DFT results

When trigonal Ti2MgN in P-3m1, No. 164 is calculated with r²SCAN, the formation energy from the elements is -1.02 eV/atom. We ran r2SCAN+rVV10 on rhombohedral Be6NaBr13 in R-3, No. 148 and found that its formation energy from the elements is -1.11 eV/atom. When trigonal Sc3La3Sr3Ge2SiO18 in P3, No. 143 is calculated with r²SCAN, the formation energy from the elements is -3.28 eV/atom. When tetragonal BiSn2Ba in P4/mmm, No. 123 is calculated with r2SCAN+rVV10, the formation energy from the elements is -0.45 eV/atom. We ran r2SCAN+U on rhombohedral Al4Ce4Ca4Ge3SiO24 in R3, No. 146 and found that its formation energy from the elements is -3.21 eV/atom. When rhombohedral Sc2BiYS6 in R3, No. 146 is calculated with r²SCAN, the formation energy from the elements is -1.77 eV/atom. We ran r2SCAN+rVV10 on cubic TiPbBa2O6 in Fm-3m, No. 225 and found that its formation energy from the elements is -2.74 eV/atom. We ran r2SCAN+rVV10 on Zn2InSbN4 in I-4 and found that its formation energy from the elements is -0.07 eV/atom. When C40 tungsten disilicide is calculated with r2SCAN+rVV10, the formation energy from the elements is -0.26 eV/atom. As measured, WSi2 (C11 tetragonal, I4/mmm) has a formation enthalpy of -22 kcal/mol, or -0.318 eV/atom. When YBiFeCrO6 in Pc is calculated with HSE06, the formation energy from the elements is -2.22 eV/atom. When tetragonal Cu2SrBaTeSeF2 in P4/nmm, No. 129 is calculated with HSE06, the formation energy from the elements is -2.16 eV/atom. We ran HSEsol on MgAl2Si2C4 in P21/c and found that its formation energy from the elements is -0.19 eV/atom.